Crystal & Symmetry & Method & Result \\
\hline
Zr₅MoRu₄ & P4/mmm & r2SCAN & average Bader charge of Zr 1.46 e; average Bader charge of Mo -1.11 e; average Bader charge of Ru -1.55 e \\
Sr₂Ca₂Sb₂O & I4/mmm & r2SCAN+rVV10 & linear pressure coefficient of Eg -36.8 meV/GPa; calculated volumetric deformation potential of the energy gap 1.87 eV; calculated aV (lowest direct gap) 1.98 eV; bulk modulus 50.9 GPa \\